{"compound": "gaseous PtI2", "system": "name: platinum diiodide", "method": "PBE0-D3(BJ)//ωB97X-D3(BJ)", "remark": "the singlet is spin-contaminated, so the true gap is probably about twice this", "electronic energy of the singlet relative to the triplet [eV]": 0.21}